Calculated properties

AlAsO$_{4}$ (space group C222$_{1}$) by DFT-PBEsol → electron effective mass 0.55 mₑ
Bi$_{2}$Cu$_{2}$O$_{4}$Se$_{2}$Zr (space group I4/mmm) by r²SCAN+rVV10 → electron effective mass 0.22 mₑ
perovskite F$_{3}$KYb by HLE17 → electron effective mass 0.59 mₑ
Ge$_{2}$O$_{8}$SiTi (space group Cmmm) by LAK → electron effective mass 1.55 mₑ
AlGeHSr (space group P3m1) by DFT-PBEsol → electron effective mass 0.22 mₑ
GeSi (space group P$\bar{6}$m2), (10$\bar{1}$0)-plane biaxial strain: +1.5%, cell clamped out of plane by DFT-PBEsol (remark: doubtful: the gap is so narrow that the bands may be inverted) → electron effective mass 0.33 mₑ
Ag$_{2}$MgO$_{4}$Si (space group I$\bar{4}$), 4 GPa by DFT-PBEsol → electron effective mass 0.36 mₑ
Sc$_{2}$Se$_{3}$ (space group Fddd), under uniaxial strain of -1.5% in the [001] direction by DFT-r2SCAN (remark: doubtful) → electron effective mass 0.44 mₑ
Ba$_{3}$Bi$_{2}$Li$_{2}$NaSb (space group Cm) by vdW-DF → electron effective mass 0.27 mₑ
SBr3 (space group Cm) by r²SCAN+D3(BJ) (remark: doubtful: two programs disagree under rev-vdW-DF2) → electron effective mass 1.74 mₑ
BaSrLaTaO6 (space group Cm), +1.5% uniaxial strain along [001] by DFT-HSE06 → electron effective mass 0.81 mₑ
6H-CSi (space group P6$_{3}$mc), shear strain of +1.5% between the [1$\bar{1}$00] and [11$\bar{2}$0] directions by optB88-vdW → electron effective mass 0.51 mₑ; vs measured: unstrained CSi (6H, P63mc): electron mass = 0.69 m_e
MgCd5Se6 (space group C222) by DFT-PBEsol → electron effective mass 0.08 mₑ
CH8N4O4Te (space group P-1) by r²SCAN+rVV10 → electron effective mass 0.97 mₑ
thiourea phase V (CH$_{4}$N$_{2}$S), 2 GPa by HSE06+D3 → electron effective mass 1.31 mₑ
CuMgRbTe$_{2}$ (space group I$\bar{4}$m2), under uniaxial strain of +3% in the [110] direction by DFT-HSE06 → electron effective mass 0.19 mₑ
O$_{7}$Ti$_{2}$Tl$_{2}$ (space group C2/m) by mBJ → electron effective mass 1.17 mₑ
HgMg$_{2}$SSe$_{3}$Zn (space group Cm), 1.5 GPa by DFT-r2SCAN → electron effective mass 0.17 mₑ
GeMgO$_{3}$ (space group P2$_{1}$/m) by r²SCAN+D3(BJ) → electron effective mass 0.38 mₑ
Co$_{2}$HfNiO$_{6}$ (space group R3) by DFT-PBEsol (remark: doubtful) → electron effective mass 2.88 mₑ
GeS$_{2}$Sr (space group P4/mmm) by DFT-PBEsol → electron effective mass 0.15 mₑ
AgAlSc$_{4}$Se$_{8}$ (space group P$\bar{4}$2m), +2.4% [100] uniaxial strain, lateral dimensions fixed by DFT-PBEsol → electron effective mass 1.98 mₑ
C$_{18}$H$_{14}$N$_{2}$S$_{4}$ (space group P2$_{1}$/c), (100) plane strained biaxially by -1% by rVV10 (remark: doubtful: the result may have an error that comes from the set-up or the analysis) → electron effective mass 1.97 mₑ
Cs$_{2}$Rb$_{2}$SeTe (space group Aem2) by DFT-r2SCAN → electron effective mass 0.33 mₑ
O$_{4}$ScTa (space group Cmmm) by DFT-PBEsol (remark: doubtful) → electron effective mass 0.82 mₑ
Cd2Be3Te5 (space group I-4m2) by SCAN+rVV10 (remark: doubtful) → electron effective mass 0.18 mₑ
BaLiTe$_{3}$Y (space group P2$_{1}$/m), fixed BaYLiSe$_{3}$ cell by DFT-HSE06 → electron effective mass 0.34 mₑ
Na4CsH5 (space group R-3m) by DFT-PBEsol → electron effective mass 0.53 mₑ
F$_{8}$NbTl (space group Amm2) by rSCAN → electron effective mass 0.50 mₑ
KF5 (space group I41/amd) by DFT-r2SCAN → electron effective mass 0.47 mₑ
K$_{4}$SeTe$_{3}$ (space group Pm) by TASK (remark: doubtful) → electron effective mass 1.42 mₑ
BCuGeS$_{4}$ (space group I$\bar{4}$) by DFT-PBEsol (remark: doubtful) → electron effective mass 0.33 mₑ